crystal; space group; case; method; remark; result
Σ13(320)[001] STGB in bcc Fe; -; -; r²SCAN; "not checked against measurements; r2SCAN probably overstates its magnetism; may depend on the cell's size"; work of separation, W_sep 3.92 J/m^2
the aqueous cleavage of the Si-O bond of Si(OH)2F-OSiH3 (a cluster model of SiO2) by H3PO4 with H3O⁺; -; 3 further explicit waters, etchant at 1 mol/L, its parts already together, associative path; PBE0-D3(BJ)/SMD//B3LYP-D4; this method missed its lab check; "Gibbs free energy of activation ΔG‡ at 25 °C for the greatest climb from the reactants or any previously reached minimum 60.1 kJ mol⁻¹; log10 of the pseudo-first-order Eyring rate constant per bond in s⁻¹ at 25 °C and 1 mol/L preassociated etchant 2.3"
free-standing (011) slab of polar orthorhombic (Pca21) ZrO₂ with 8 cation layers; -; P_s along c, 1 × (OH⁻ on the + face, H⁺ on the − face) adsorbed per cell of area 38 Å²; r²SCAN+rVV10; not checked against measurements; "mean cation q_Bader (cation layer 1 from the +P face) 2.63 e; mean cation q_Bader (cation layer 2 from the +P face) 2.66 e; mean cation q_Bader (cation layer 3 from the +P face) 2.68 e; mean cation q_Bader (cation layer 4 from the +P face) 2.67 e; mean cation q_Bader (cation layer 5 from the +P face) 2.68 e; mean cation q_Bader (cation layer 6 from the +P face) 2.68 e"
In-Ga-Zn oxide (amorphous, 1:3:6 metal atomic ratio); -; "interstitial H (charge 0; as H on metal; nearest metals Ga at 1.8 Å, Ga at 2.5 Å, Zn at 2.7 Å, Zn at 3.1 Å and Zn at 3.3 Å)"; HSE06 on r²SCAN geometries; "not checked against measurements; a learned potential made the glass; this form is never the stable one in HSE06"; "second-moment width √M_2 of the full In, Ga and H ESR hyperfine envelope 22.2 mT; second-moment width √M_2 of the full In, Ga and H ESR hyperfine envelope omitting the nucleus with the largest share of M_2 12.2 mT; spin participation ratio (as a fraction of a cell of about 150 atoms) 0.033"
the reaction HCO* → CO* + H* on Mo/N-terminated β-Mo2N(001); -; -; harmonic transition-state theory on r²SCAN+rVV10//rev-vdW-DF2; the same calculation in rev-vdW-DF2 missed its lab check on barriers; "log10 of the rate constant of the forward reaction in s⁻¹ at 200 °C 10.7; log10 of the rate constant of the forward reaction in s⁻¹ at 300 °C 11.2; log10 of the rate constant of the forward reaction in s⁻¹ at 400 °C 11.5; log10 of the reverse rate coefficient in s⁻¹ per surface site at 300 °C, for unit coverages of the reacting species 8.5"
Si dangling bond (backed by two Si and one O) near the interface of SiO2 on Si(001) (model 3); -; 0.7 Å into the Si from interface 2, total charge 0, reaction: Si• + H2O → Si-OH + H; HISS; "one path at one site in one model; the released atom ends up bonded, not free; an end point may not be fully relaxed; more than one step, with one saddle converged; not checked against measurements"; E_TS relative to neutral DB + H₂O(g) 1.14 eV
CSL Σ=3 asymmetric tilt boundary in fcc Rh, with (22-1) of one grain facing (001) of the other and a common [1-10] tilt axis; -; -; PBEsol + Landauer transport; the same calculation in r2SCAN missed its lab check; "specific resistance 0.340 fΩ m²; mean probability of electron backscattering into the (22-1) grain for incidence from that grain 42.4 %; mean probability of electron backscattering into the (001) grain for incidence from that grain 45.4 %; area-normalized Landauer conductance 1.292 ×10¹⁵ S/m²"
gaseous Hf(NMe2); -; name: (dimethylamido)hafnium; ωB97M-V without VV10//ωB97X-D3(BJ); not checked against measurements; mean electronic polarisability at zero frequency 18.8 Å^3
In-Ga-Zn oxide (amorphous, 1:1:2 metal atomic ratio); -; Zn atom (bonded to 4 O at 1.97 to 2.04 Å), no defects, quench #4; HSE06 on r²SCAN geometries; "such values missed their lab check; a learned potential made the glass"; ⁶⁷Zn quadrupolar coupling constant C_Q 28.4 MHz
product complex (PC) for the ligand exchange RhCl₃(g) + AlH(CH₃)₂(g) → RhHCl₂(g) + Al(CH₃)₂Cl(g); -; spin multiplicity 1; r²SCAN-D4//ωB97X-D3(BJ); "not checked against measurements; a ground state's spin is unsure"; enthalpy relative to the separated reactants at 298 K -408.2 kJ mol⁻¹
In-Ga-Zn oxide (amorphous, 2:1:1 metal atomic ratio); -; "O atom (bonded to 3 In and 1 Zn; 3.45 Å from the defect) at an O vacancy (charge +2; the missing O was bonded to 2 In, 1 Ga and 1 Zn; nearest metals Zn at 2.2 Å, Ga at 2.4 Å, In at 2.4 Å, In at 2.6 Å and Zn at 3.5 Å)"; r²SCAN; "such values missed their lab check; a learned potential made the glass"; "oxygen-17 quadrupolar coupling C_Q 2.04 MHz; EFG asymmetry parameter η 0.14"
lithium–tellurium neutral-atom pair in isolation; -; lowest-energy electronic solution found, vs. two non-interacting atoms; scalar-relativistic MP2; not checked against measurements; "energy relative to the separated atoms at R = 1.4 Å 7.520 eV; energy relative to the separated atoms at R = 1.5 Å 4.697 eV; energy relative to the separated atoms at R = 1.6 Å 2.635 eV; energy relative to the separated atoms at R = 1.8 Å 0.085 eV; energy relative to the separated atoms at R = 2 Å -1.491 eV"
OH-terminated amorphous Al₂O₃ (7.2 OH nm⁻²); -; "reaction O-H* + AlMe2(OiPr) → O-AlMe(OiPr)* + CH4 (AlMe2(OiPr) = isopropoxodimethylaluminium) at a full inhibitor layer of acetylacetone (enol) (bound by Hacac + OH* → C5H7O2* + H2O; 3.6 per nm²), less one molecule per cell,, 1.11 nm² of surface per supercell"; ωB97M-V//r²SCAN+rVV10; "not checked against measurements; one patch of a glass that a learned potential made; the slab has a lower form"; "ΔE‡ relative to the separated reactants -0.41 eV; activation barrier from the adsorbed state 1.17 eV; E_TS(inhibited) − E_TS(uninhibited), each at its best site 1.33 eV; ΔE, separated reactants → adsorbed products -1.69 eV; reaction energy from the separated reactants to the separated products -1.57 eV"
SiH₃ on Si-terminated tetragonal MoSi₂(112) with 16.9 preadsorbed Si atoms/nm²; -; slab area 1.24 × 10⁻¹⁴ cm² per cell; rev-vdW-DF2; "this method missed its lab check on clean surfaces; the surface itself rearranges; the layer rearranges into a lower form than its reference; the layer has a lower arrangement that the search missed"; "reaction energy of formation from gaseous SiH₄ and gaseous H₂ -0.90 eV; change in adsorption energy relative to the clean surface (positive = weaker binding) -0.11 eV"
a-Si₃N₄ (4.3 NH₂/nm², 4.3 NH/nm²) vs. a-SiO₂ (4.1 OH/nm²); -; "initial uptake of MoCl5 after the inhibitor acetylacetone (enol) (100 Pa; a layer with a one-molecule gap in each cell wherever it stays), precursor partial pressure 10 Pa"; transition-state theory on rev-vdW-DF2//r²SCAN+rVV10 (no better than guessing on published processes); "this method missed its lab check on sticking probabilities; first steps on ideal surfaces, not a film's selectivity; one patch of a glass that a learned potential made; the limits are for a further step that takes 1 s or no time; the slab has a lower form; this approach missed its lab check on selectivity; uptake on Si3N4 may be too high; uptake on SiO2 may be too low"; "lower limit of log10(uptake rate on Si₃N₄ / uptake rate on SiO₂) at 550 °C 1.5; upper end of the estimated range of log10 of the Si₃N₄-to-SiO₂ uptake rate ratio at 550 °C 2.5"
P21/c HfO₂ with 9.38% of the cations replaced by Zn, charge-balanced by O vacancies at 4.69% site concentration; -; no applied stress, one SQS realization with cell contents Hf₂₉Zn₃O₆₁; HSE06; not checked against measurements; calculated E_g (counting any defect levels) 5.20 eV
gas-phase DEA channel P(SH)₃ + e⁻ → P(SH)₂ + SH⁻; -; -; ωB97M-V//ωB97X-D3(BJ); not checked against measurements; thermochemical threshold at 0 K 0.36 eV
In-Ga-Zn oxide (amorphous, 2:2:1 metal atomic ratio); -; Ga atom (bonded to 4 O at 1.84 to 1.89 Å) (the lower in coupling of 2 such), no defects, quench #4; HSE06 on r²SCAN geometries; "such values missed their lab check; a learned potential made the glass; the sign means little, as η is near 1"; gallium-71 quadrupolar coupling C_Q -17.9 MHz
monoclinic HfO₂; P2₁/c, monoclinic; O vacancy neighboring an O vacancy, charge -3, spin 1/2, on the O site with 4 Hf at a mean 2.20 Å and the O site with 4 Hf at a mean 2.20 Å, about Ci symmetry, nucleus: O with 4 Hf at 2.12 to 2.28 Å, 2.28 Å from the atom with the most spin, mean of 2 alike; r²SCAN on HSE06 geometries; -; "¹⁷O quadrupole coupling constant 0.55 MHz; spin-up minus spin-down electron count in the atom's Voronoi cell 0.028 electrons"
AlN in the flat-layer P6_3/mmc-type hexagonal structure (planarity imposed), 33.3% of cation sites occupied by Sc; -; no applied stress, one SQS realization with cell contents Al₃₂Sc₁₆N₄₈; LDA; not checked against measurements; energy referenced to the wurtzite polymorph 31.0 meV per formula unit
IrAl(001)/KNbO₃(001)/IrAl(001) capacitor (P4mm film, Ir-terminated electrodes) under short-circuit boundary conditions; -; 17 cation layers, NbO₂-terminated, CsCl-type IrAl strained to match the film, abrupt interfaces, single domain, layers numbered from the interface the polarization points away from; r²SCAN+rVV10; "not checked against measurements; the electrode is strained by up to 6.1%"; "mean cation Bader charge q_Bader in cation plane 1 2.58 e; mean cation Bader charge q_Bader in cation plane 2 0.83 e; mean cation Bader charge q_Bader in cation plane 3 2.85 e; mean cation Bader charge q_Bader in cation plane 4 0.83 e; mean cation Bader charge q_Bader in cation plane 5 2.86 e; mean cation Bader charge q_Bader in cation plane 6 0.83 e"
amorphous In-Ga-Zn oxide (In:Ga:Zn = 3:1:1); -; "O atom (bonded to 2 In and 1 Ga; 3.84 Å from the defect) at interstitial H (charge +1; as a hydroxyl; nearest metals In at 2.5 Å, Zn at 2.6 Å, In at 2.8 Å, In at 2.8 Å and Zn at 2.8 Å)"; LAK on r²SCAN geometries; "such values missed their lab check; a learned potential made the glass; includes a lasting rearrangement of the glass"; oxygen-17 quadrupolar coupling C_Q -3.17 MHz
β-SrSi2; I41/amd; r2SCAN structure; HSE06 + Boltzmann transport with a constant mean free path; not checked against measurements; "Δρ_⊥/ρ_0 (orbital, averaged over three axes, Bλ = 100 T·nm) 2.4 %; Δρ_⊥/ρ_0 (orbital, averaged over three axes, Bλ = 1000 T·nm) 50 %; longitudinal Lorentz-force magnetoresistance Δρ/ρ_0 (three-axis mean, B × mean free path = 100 T nm) 1.3 %; longitudinal Lorentz-force magnetoresistance Δρ/ρ_0 (three-axis mean, B × mean free path = 1000 T nm) 22 %"
reaction Ni(iPr-dad)2(g) + 2 SiH4(g) → NiSi2(s) + 4 CH3CN(g) + 4 C2H4(g) + 6 H2(g); -; iPr-dad: 1,4-diisopropyl-1,4-diazabutadiene; r²SCAN+rVV10//rev-vdW-DF2; this method missed its lab check, putting depositions too far uphill; "ZPE-uncorrected reaction energy (electronic energies only) 6.48 eV; free energy of reaction, ΔG_r, at 200 °C and a partial pressure of 1 bar for each gas -2.68 eV; free energy of reaction, ΔG_r, at 300 °C and a partial pressure of 1 bar for each gas -4.34 eV; free energy of reaction, ΔG_r, at 400 °C and a partial pressure of 1 bar for each gas -6.00 eV"